Computed values

[r²SCAN] MnCu5F8 (R-3m): calculated band gap on the k-point mesh, which may exceed the true gap (0 if below 0.1 eV) = 0.00 eV
[r²SCAN] V5K2O10 (P1): calculated band gap on the k-point mesh, which may exceed the true gap (0 if below 0.1 eV) = 0.48 eV
[PBE+U] MnKRb2O3 (C2/m): calculated band gap on the k-point mesh, which may exceed the true gap (0 if below 0.1 eV) = 1.01 eV
[r²SCAN] MnRb2C2O6 (Fdd2): calculated band gap on the k-point mesh, which may exceed the true gap (0 if below 0.1 eV) = 3.29 eV
[PBE+U] Ni3CaCs4F12 (R-3m): calculated band gap on the k-point mesh, which may exceed the true gap (0 if below 0.1 eV) = 5.73 eV
[r²SCAN] double perovskite ReMnCa2O6: calculated band gap on the k-point mesh, which may exceed the true gap (0 if below 0.1 eV) = 0.00 eV
[r²SCAN] MgHgV3O8 (P63mc): calculated band gap on the k-point mesh, which may exceed the true gap (0 if below 0.1 eV) = 0.32 eV
[PBE+U] AgTl2CrF6 (Fm-3m): calculated band gap on the k-point mesh, which may exceed the true gap (0 if below 0.1 eV) = 2.46 eV
[PBE+U] V2CaB2O7 (R-3c): calculated band gap on the k-point mesh, which may exceed the true gap (0 if below 0.1 eV) = 2.41 eV
[r²SCAN] glaserite-type V2TmK3O8 (remark: 4f levels left out): calculated band gap on the k-point mesh, which may exceed the true gap (0 if below 0.1 eV) = 3.51 eV
[r²SCAN] In2MnSr2O6 (I4/mmm): calculated band gap on the k-point mesh, which may exceed the true gap (0 if below 0.1 eV) = 0.00 eV
[PBE+U] Pd2Gd3SiAs2 (Cmcm): calculated band gap on the k-point mesh, which may exceed the true gap (0 if below 0.1 eV) = 0.00 eV
[GGA-PBE] Al2CuMn2Dy (Pmma) (remark: 4f levels left out): calculated band gap on the k-point mesh, which may exceed the true gap (0 if below 0.1 eV) = 0.00 eV
[r²SCAN] Co2BaSi2O8 (P1): calculated band gap on the k-point mesh, which may exceed the true gap (0 if below 0.1 eV) = 0.69 eV
[PBE+U] AlZn3Ru6Eu10 (R3): calculated band gap on the k-point mesh, which may exceed the true gap (0 if below 0.1 eV) = 0.00 eV
[r²SCAN] Zn4Mn3MgO8 (Cm): calculated band gap on the k-point mesh, which may exceed the true gap (0 if below 0.1 eV) = 0.00 eV
[r²SCAN] CrLiRb2F6 (Fm-3m): calculated band gap on the k-point mesh, which may exceed the true gap (0 if below 0.1 eV) = 3.28 eV
[GGA-PBE] AgNiSb (Pna21): calculated band gap on the k-point mesh, which may exceed the true gap (0 if below 0.1 eV) = 0.00 eV
[r²SCAN] SbCrF7 (P2_1/m): calculated band gap on the k-point mesh, which may exceed the true gap (0 if below 0.1 eV) = 0.60 eV
[r²SCAN] VZnK2O4 (Cmc2_1): calculated band gap on the k-point mesh, which may exceed the true gap (0 if below 0.1 eV) = 0.67 eV
[PBE+U] buetschliite-type MnK2Se2O6: calculated band gap on the k-point mesh, which may exceed the true gap (0 if below 0.1 eV) = 3.67 eV
[GGA-PBE] Ni5V3B2 (P4/mbm): calculated band gap on the k-point mesh, which may exceed the true gap (0 if below 0.1 eV) = 0.00 eV
[GGA-PBE] GaHg2Ni5C2 (P4/mbm): calculated band gap on the k-point mesh, which may exceed the true gap (0 if below 0.1 eV) = 0.00 eV
[r²SCAN] FeLiNaF5 (P-1): calculated band gap on the k-point mesh, which may exceed the true gap (0 if below 0.1 eV) = 2.37 eV
[GGA-PBE] Ni13Y4C4 (Cmmm): calculated band gap on the k-point mesh, which may exceed the true gap (0 if below 0.1 eV) = 0.00 eV
[GGA-PBE] MnTbGe (Pnma) (remark: 4f levels left out): calculated band gap on the k-point mesh, which may exceed the true gap (0 if below 0.1 eV) = 0.00 eV
[r²SCAN] CrK2RbF7 (P4/mbm): calculated band gap on the k-point mesh, which may exceed the true gap (0 if below 0.1 eV) = 0.41 eV
[PBE+U] Ni2Cs3F9 (P6_3/mmc): calculated band gap on the k-point mesh, which may exceed the true gap (0 if below 0.1 eV) = 2.41 eV
[GGA-PBE] AlCu2V6Ca3 (C2/m): calculated band gap on the k-point mesh, which may exceed the true gap (0 if below 0.1 eV) = 0.00 eV
[r²SCAN] V2ScCa4O9 (Fmm2): calculated band gap on the k-point mesh, which may exceed the true gap (0 if below 0.1 eV) = 0.00 eV
[r²SCAN] CrMg2P2O9 (Iba2): calculated band gap on the k-point mesh, which may exceed the true gap (0 if below 0.1 eV) = 0.69 eV
[PBE+U] MnGa2O5 (Cmcm): calculated band gap on the k-point mesh, which may exceed the true gap (0 if below 0.1 eV) = 0.77 eV